Task: estimate the transition-state theory on rev-vdW-DF2//r2SCAN+rVV10 result for the reaction CHO2* + H2 → HCOOH + H* at a full inhibitor layer of HCOOH (bound by HCOOH + OH* → CHO2* + H2O; 4.1 per nm²) on amorphous SiO2 with 4.1 OH/nm² (1.45 nm² periodic slab, gas held at 10 Pa) (remark: r2SCAN+rVV10 missed its lab check on layers' densities and losses; one patch of a glass that a learned potential made; the loss may only thin the layer; the slab has a lower form).
Answer: log₁₀ of the net reaction rate per surface site (s⁻¹) at 150 °C, side reactions ignored -11.8, log₁₀ of the net reaction rate per surface site (s⁻¹) at 250 °C, side reactions ignored -9.2, log₁₀ of the net reaction rate per surface site (s⁻¹) at 350 °C, side reactions ignored -7.5 and log₁₀ of the net reaction rate per surface site (s⁻¹) at 450 °C, side reactions ignored -6.2